Calculated properties

Task: estimate the result of a mean-field microkinetic model on rev-vdW-DF2 (worse than guessing on published processes) for the Ni/Si-terminated NiSi(111) surface dosed with Ni(tmeda)Cl2 and then SiH2I2 during thermal ALD of NiSi (doses: 10 Pa for 2 s then 100 Pa for 10 s, with 5 s purges, tmeda: tetramethylethylenediamine) (remark: this model missed its lab check; growth from the precursor alone may be false; the model has no sink for the precursor's carbon, so any that stays limits growth; some by-products' volatility is assumed; self-limited growth, off the film's composition).
Answer: net Ni loading per cycle at T = 300 °C 3.3 atoms/nm² and net Si loading per cycle at T = 300 °C 1.8 atoms/nm²

Task: estimate the result of a mean-field microkinetic model on rev-vdW-DF2 (worse than guessing on published processes) for thermal ALD of Ni2Si on Ni-terminated δ-Ni2Si(100) (axes b < a < c) from Ni(dmap)2, then Si3H8 (doses: 10 Pa for 2 s then 100 Pa for 10 s, with 5 s purges, dmap: 1-dimethylamino-2-propoxide) (remark: this model missed its lab check; growth from the precursor alone may be false; the model has no sink for the precursor's carbon, so any that stays limits growth; saturation is unsure, as dense layers rebuild the surface; no growth of Ni2Si, with solid SiO2 favoured; that may be false, as this functional puts deposition too far uphill; not yet steady).
Answer: net Ni loading per cycle at T = 200 °C 0.00 atoms/nm² and net Si loading per cycle at T = 200 °C 0.0059 atoms/nm²